[PBEsol on r2SCAN geometries] an extra Ta atom in organosilicate glass (SiCOH) with two methyl groups to three Si, Fermi level at mid-gap (remark: not checked against measurements; the glass is a bond-switching model; a higher charge may be more stable): stable charge state q = 1 e
[HSE06 on r2SCAN geometries] GaSb [F-43m], boron on the gallium sublattice at the Sb-core 30° Shockley partial dislocation, Burgers vector 1/6⟨112⟩, line along ⟨110⟩, glide plane (111), core structure: glide set, with its core atoms paired along the line, one defect per 17.3 Å of line (remark: not checked against measurements; an electronic state is unsure): lowest-formation-energy charge state in the dislocation core, E_F at midgap = 0.00 e, lowest-formation-energy charge state in the bulk crystal, E_F at midgap = 0.00 e
[HSE06 on r2SCAN geometries] C [Fd-3m], H_i at the 90° Shockley partial, Burgers vector 1/6⟨112⟩, line along ⟨110⟩, glide plane (111), core structure: glide set, with the double-period reconstruction, one defect per 10.1 Å of line (remark: not checked against measurements): lowest-formation-energy charge state in the dislocation core, E_F at midgap = 0.00 e, lowest-formation-energy charge state in the bulk crystal, E_F at midgap = 0.00 e, ε(+1/0) − E_VBM,bulk at the core = 0.93 eV, ε(0/-1) − E_VBM,bulk at the core = 3.42 eV, Fermi level above the bulk VBM at which the defect in the bulk changes between charge states +1 and 0 = 1.55 eV, Fermi level above the bulk VBM at which the defect in the bulk changes between charge states 0 and -1 = 3.97 eV
[HSE06 on r2SCAN geometries] GaAs [F-43m], interstitial Cu at the Ga core of the Frank partial of vacancy type, Burgers vector 1/3⟨111⟩, line along ⟨110⟩, fault plane (111), lowest core structure found, one defect per 16.0 Å of line (remark: not checked against measurements): lowest-formation-energy charge state in the dislocation core, E_F at midgap = 1 e, lowest-formation-energy charge state in the bulk crystal, E_F at midgap = 1 e
[HSE06 on r2SCAN geometries] AlN [P63mc], substitutional Ca on the Al site at a mixed-type threading dislocation with b = a + c, b = 1/3⟨11-23⟩, line direction [0001], slip plane (1-100), lowest-energy core found, one defect every 10.0 Å along the line (remark: not checked against measurements): lowest-formation-energy charge state in the dislocation core, E_F at midgap = -1 e, lowest-formation-energy charge state in the bulk crystal, E_F at midgap = -1 e, ε(+1/0) − E_VBM,bulk at the core = 1.63 eV, ε(0/-1) − E_VBM,bulk at the core = 1.84 eV, Fermi level above the bulk VBM at which the defect in the bulk changes between charge states +1 and 0 = 0.37 eV, Fermi level above the bulk VBM at which the defect in the bulk changes between charge states 0 and -1 = 0.99 eV
[PBEsol on r2SCAN geometries] interstitial Ir in a-SiCN:H with 21 at.% H, electron chemical potential at midgap (remark: not checked against measurements; the glass is a bond-switching model; the guest binds to a flaw of the glass in some cells): stable charge state q = 1 e
[HSE06 on r2SCAN geometries] Si [Fd-3m], palladium interstitial at the Lomer edge dislocation, Burgers vector 1/2⟨110⟩, line along ⟨110⟩, glide plane (001), core structure: 5/7 ring, one defect per 15.4 Å of line (remark: not checked against measurements; the crystal between the cell's cores is strongly sheared): lowest-formation-energy charge state in the dislocation core, E_F at midgap = 0.00 e, lowest-formation-energy charge state in the bulk crystal, E_F at midgap = 0.00 e
[DD-PBE0 on r2SCAN geometries] interstitial Ni in amorphous La2Hf2O7, electron chemical potential at midgap (remark: not checked against measurements; a learned potential made the glass): stable charge state q = 2 e
[PBEsol on r2SCAN geometries] an extra Mn atom in organosilicate glass (SiCOH) with one methyl group to each Si, Fermi level at mid-gap (remark: not checked against measurements; the glass is a bond-switching model; a higher charge may be more stable; no lower charge was tried): stable charge state q = 0.00 e
[DD-PBE0 on r2SCAN geometries] an extra Ir atom in amorphous InGaZnO4, Fermi level at mid-gap (remark: not checked against measurements; a learned potential made the glass; charge or spin leaves the guest in some cells; an electronic state is unsure): stable charge state q = 3 e
[r2SCAN+rVV10 on r2SCAN geometries] interstitial Ge in amorphous In2O3, electron chemical potential at midgap (remark: not checked against measurements; a learned potential made the glass; the cell was lower at charge +3, which isn't counted): stable charge state q = 4 e
[r2SCAN+rVV10 on r2SCAN geometries] interstitial Rh in amorphous TeO2, electron chemical potential at midgap (remark: not checked against measurements; a learned potential made the glass; no lower charge was tried): stable charge state q = 1 e
[HSE06 on r2SCAN geometries] CdTe [F-43m], cadmium vacancy in the core of the 30° Cd-core Shockley partial, Burgers vector 1/6⟨112⟩, line along ⟨110⟩, glide plane (111), core structure: glide set, unreconstructed, one defect per 18.5 Å of line (remark: not checked against measurements): lowest-formation-energy charge state in the dislocation core, E_F at midgap = -2 e, lowest-formation-energy charge state in the bulk crystal, E_F at midgap = -2 e, Fermi level above the bulk VBM at which the defect in the bulk changes between charge states 0 and -2 = 0.54 eV
[HSE06 on r2SCAN geometries] SiC [F-43m], N interstitial at the Si-core Lomer dislocation, Burgers vector 1/2⟨110⟩, line along ⟨110⟩, glide plane (001), core structure: 5/7 ring, one defect per 12.3 Å of line (remark: not checked against measurements; the crystal between the cell's cores is strongly sheared): lowest-formation-energy charge state in the dislocation core, E_F at midgap = 0.00 e, lowest-formation-energy charge state in the bulk crystal, E_F at midgap = 1 e, ε(+3/0) − E_VBM,bulk at the core = 1.09 eV, ε(0/-1) − E_VBM,bulk at the core = 1.81 eV, Fermi level above the bulk VBM at which the defect in the bulk changes between charge states +3 and +1 = 0.87 eV, Fermi level above the bulk VBM at which the defect in the bulk changes between charge states +1 and 0 = 1.12 eV
[PBEsol on r2SCAN geometries] an extra Y atom in amorphous silicon oxycarbide with 9% C and no H, Fermi level at mid-gap (remark: not checked against measurements; the glass is a bond-switching model): stable charge state q = 1 e
[PBEsol on r2SCAN geometries] an extra Sn atom in amorphous Zr2Al2O7, Fermi level at mid-gap (remark: not checked against measurements; a learned potential made the glass): stable charge state q = 2 e
[DD-PBE0 on r2SCAN geometries] an extra Co atom in amorphous Sc2O3, Fermi level at mid-gap (remark: not checked against measurements; a learned potential made the glass): stable charge state q = 2 e
[HSE06 on r2SCAN geometries] AlP [F-43m], copper on the aluminum sublattice at the P-core 30° Shockley partial dislocation, Burgers vector 1/6⟨112⟩, line along ⟨110⟩, glide plane (111), core structure: glide set, with its core atoms paired along the line, one defect per 15.5 Å of line (remark: not checked against measurements): lowest-formation-energy charge state in the dislocation core, E_F at midgap = -1 e, lowest-formation-energy charge state in the bulk crystal, E_F at midgap = -1 e, Fermi level above the bulk VBM at which the defect in the bulk changes between charge states +1 and 0 = 0.16 eV, Fermi level above the bulk VBM at which the defect in the bulk changes between charge states 0 and -1 = 0.63 eV, Fermi level above the bulk VBM at which the defect in the bulk changes between charge states -1 and -2 = 1.35 eV
[DD-PBE0 on r2SCAN geometries] Ca atom dissolved interstitially in amorphous SiOCN with 11% H content, electron chemical potential at midgap (remark: not checked against measurements; the glass is a bond-switching model; no lower charge was tried): stable charge state q = 2 e
[DD-PBE0 on r2SCAN geometries] interstitial Sr in amorphous Ta2O5, electron chemical potential at midgap (remark: not checked against measurements; a learned potential made the glass): stable charge state q = 2 e
[DFT (r2SCAN)] interstitial Sr in amorphous Si2N2O, electron chemical potential at midgap (remark: not checked against measurements; a learned potential made the glass; no lower charge was tried; the guest binds to a flaw of the glass in some cells): stable charge state q = 0.00 e
[HSE06 on r2SCAN geometries] interstitial Ge in Si-rich a-SiN:H (13 at.% H), electron chemical potential at midgap (remark: not checked against measurements; the glass is a bond-switching model; no lower charge was tried): stable charge state q = 0.00 e
[PBEsol on r2SCAN geometries] one additional La atom in a densified amorphous SiO2 network, electron chemical potential at midgap (remark: not checked against measurements; the glass is a bond-switching model): stable charge state q = 1 e
[HSE06 on r2SCAN geometries] GaN [P63mc], interstitial N atom at an edge-type threading dislocation (a-type), Burgers vector 1/3⟨11-20⟩, line along [0001], glide plane (1-100), core structure: 8 ring, one defect per 10.4 Å of line (remark: not checked against measurements): lowest-formation-energy charge state in the dislocation core, E_F at midgap = 0.00 e, ε(+3/+2) − E_VBM,bulk at the core = 0.80 eV, ε(+2/+1) − E_VBM,bulk at the core = 0.95 eV, ε(+1/0) − E_VBM,bulk at the core = 1.60 eV, ε(0/-1) − E_VBM,bulk at the core = 1.98 eV, ε(-1/-2) − E_VBM,bulk at the core = 2.70 eV